Formula; Symmetry; Case; Functional; Remark; Result
gallium(III) arsenide (GaAs); F-43m; Ga-site Zn at the (111) ESF, net charge -1, measured from its energy in the bulk on whichever side of the polar fault is lower in energy; HSE06 on r2SCAN geometries (VASP); "not checked against measurements; uncertain by about 0.005 eV from the potential step across the fault"; "relative energy of the site in a cubic-stacked layer 1.2 Å from the fault centre towards the anion-terminated face 0.014 eV; segregation energy in a hexagonally stacked layer 2.0 Å from the fault centre towards the cation face 0.004 eV; segregation energy E_seg (negative if favourable) in locally hexagonal stacking, 4.5 Å from the fault centre on the anion-face side 0.006 eV"
Ge; Fd-3m; Se on Ge's site at the coherent twin boundary on (111), charge 0, relative to its site in the bulk; HSE06 on r2SCAN geometries (VASP); not checked against measurements; "E_seg (hexagonal stacking, 1.2 Å from the fault midplane) -0.091 eV; relative energy of the site with local cubic stacking at a distance of 2.1 Å from the middle of the fault -0.195 eV"
aluminium (Al); Fm-3m; Sn substituting for Al at the (111) coherent twin boundary, relative to the bulk site; PBEsol on rescaled r2SCAN geometries (VASP); not checked against measurements; "E_seg (hexagonal stacking, 0.0 Å from the fault midplane) -0.079 eV; relative energy of the site with local cubic stacking at a distance of 2.3 Å from the middle of the fault -0.012 eV"
GaP; F-43m; interstitial H at the antiphase boundary on (110), after sliding sideways from the ideal structure, charge +1, relative to its lowest site in the bulk; r2SCAN (VASP); not checked against measurements; "segregation energy at a site with 2 gallium neighbours, 0.0 Å from the fault centre -0.728 eV; segregation energy at a site with 1 phosphorus neighbours, 1.0 Å from the fault centre -0.068 eV; segregation energy at a site with 1 phosphorus neighbours, 1.6 Å from the fault centre -0.104 eV; segregation energy at a site with 1 phosphorus neighbours, 2.3 Å from the fault centre 0.034 eV; segregation energy at a site with 1 phosphorus neighbours, 3.0 Å from the fault centre 0.030 eV; segregation energy at a site with 1 phosphorus neighbours, 3.9 Å from the fault centre 0.000 eV"
carborundum (SiC); P63mc; Zr_Si at the (0001) double Shockley stacking fault (2SSF) of type (6,2), 4H, Zhdanov notation read toward the Si face, charge state 0, relative to the same defect on the bulk cubic site; HSE06 on r2SCAN geometries (VASP); not checked against measurements; "relative energy of the site in a cubic-stacked layer 0.9 Å from the fault centre towards the anion-terminated face 0.223 eV; E_seg (cubic stacking, 1.6 Å from the fault midplane toward the cation face) 0.222 eV; E_seg (cubic stacking, 4.1 Å from the fault midplane toward the cation face) 0.214 eV"
elemental silicon (Si); Fd-3m; Ni interstitial at the (111) coherent twin boundary, charge state 0, relative to its most stable bulk site; HSE06 on r2SCAN geometries (VASP); not checked against measurements; segregation energy at a site with 2 silicon neighbours, 0.0 Å from the fault centre -0.271 eV
indium(III) arsenide (InAs); F-43m; Se_As at the ISF on the (111) plane, net charge +1, measured from its energy in the bulk on whichever side of the polar fault is lower in energy; r2SCAN (VASP); "not checked against measurements; uncertain by about 0.005 eV from the potential step across the fault"; "segregation energy E_seg (negative if favourable) in locally hexagonal stacking, 0.4 Å from the fault centre on the anion-face side -0.001 eV; segregation energy in a hexagonally stacked layer 3.1 Å from the fault centre towards the cation face -0.008 eV; relative energy of the site in a cubic-stacked layer 4.0 Å from the fault centre towards the anion-terminated face 0.024 eV; relative energy of the site in a cubic-stacked layer 11.1 Å from the fault centre towards the anion-terminated face 0.029 eV"
aluminium phosphide (AlP); F-43m; P vacancy at an intrinsic stacking fault on the (111) plane, net charge +1, measured from its energy in the bulk on whichever side of the polar fault is lower in energy; PBEsol on rescaled r2SCAN geometries (VASP); "not checked against measurements; uncertain by about 0.005 eV from the potential step across the fault"; "segregation energy E_seg (negative if favourable) in locally hexagonal stacking, 0.4 Å from the fault centre on the anion-face side 0.026 eV; segregation energy in a hexagonally stacked layer 2.8 Å from the fault centre towards the cation face 0.024 eV; E_seg (cubic stacking, 5.9 Å from the fault midplane toward the cation face) 0.018 eV"
aluminium antimonide (AlSb); F-43m; Si_Al at the ISF on the (111) plane, net charge +1, measured from its energy in the bulk on whichever side of the polar fault is lower in energy; r2SCAN (VASP); "not checked against measurements; uncertain by about 0.005 eV from the potential step across the fault"; "segregation energy in a hexagonally stacked layer 0.5 Å from the fault centre towards the cation face 0.009 eV; segregation energy E_seg (negative if favourable) in locally hexagonal stacking, 3.1 Å from the fault centre on the anion-face side 0.014 eV; E_seg (cubic stacking, 4.0 Å from the fault midplane toward the cation face) 0.000 eV; E_seg (cubic stacking, 11.2 Å from the fault midplane toward the cation face) 0.000 eV"
Al3Sc; Pm-3m; Ta on Al's site at the antiphase boundary on (111), with a shift of 1/2[1-10], relative to its site in the bulk; PBEsol on rescaled r2SCAN geometries (VASP); not checked against measurements; "E_seg (1.1 Å from the fault midplane, coordinated by 8 Al + 4 Sc) -0.174 eV; E_seg (1.1 Å from the fault midplane, coordinated by 9 Al + 3 Sc) -1.291 eV"
copper (Cu); Fm-3m; silicon impurity atom on the (111) facet, unreconstructed vicinal (332) surface, close-packed B-type steps (triangular microfacet), terrace width 11.7 Å, one Si per 7.6 Å of step length, relative to Si substituting for a surface Cu atom at the terrace center; r2SCAN+rVV10 on rescaled PBEsol geometries; "not checked against measurements; sensitive to the k-mesh"; "site energy E_site of an impurity substituting for a host Cu atom in the step-edge row -0.06 eV; substitutional site energy at a surface-layer Cu position at the step bottom 0.28 eV; site energy as a step-attached adatom (extra Cu atom referenced to the bulk) 0.45 eV; energy of the terrace adatom site, with the extra Cu atom at its bulk chemical potential 1.39 eV"
indium(III) phosphide (InP); F-43m; O_P at the ISF on the (111) plane, net charge +1, measured from its energy in the bulk on whichever side of the polar fault is lower in energy; PBEsol on rescaled r2SCAN geometries (VASP); "not checked against measurements; uncertain by about 0.005 eV from the potential step across the fault"; "segregation energy E_seg (negative if favourable) in locally hexagonal stacking, 0.4 Å from the fault centre on the anion-face side 0.004 eV; segregation energy in a hexagonally stacked layer 3.0 Å from the fault centre towards the cation face -0.017 eV"